Calculated properties

Q: What does G0W0@r²SCAN give for Ru₂HfSi in Fm3̄m (start: r²SCAN)?
A: The minimum direct band gap Eg (G0W0 on r2SCAN) is 0.62 eV and the G₀W₀/r²SCAN gap difference Eg(direct) − Eg(fundamental) is 0.07 eV.

Q: What does G0W0@r²SCAN give for Mg₂PI in P3̄m1 (start: r²SCAN)?
A: The minimum direct band gap Eg (G0W0 on r2SCAN) is 4.13 eV and the G₀W₀/r²SCAN gap difference Eg(direct) − Eg(fundamental) is 0.34 eV.